First-principles data

Task: estimate the r²SCAN result for an O atom (bonded to 2 In and 1 Ga; to 3 In and 1 Ga without the defect; 3.08 Å from the defect) at an O vacancy (charge +2; the missing O was bonded to 2 In and 1 Ga; nearest metals Ga at 2.1 Å, In at 2.4 Å, In at 2.8 Å, Ga at 3.5 Å and In at 3.8 Å) in InGaZnO₄ quenched into the amorphous state at 270 K ps⁻¹ (remark: such values missed their lab check; a learned potential made the glass; includes a lasting rearrangement of the glass).
Answer: quadrupole coupling C_Q of ¹⁷O 3.55 MHz and field-gradient asymmetry η 0.58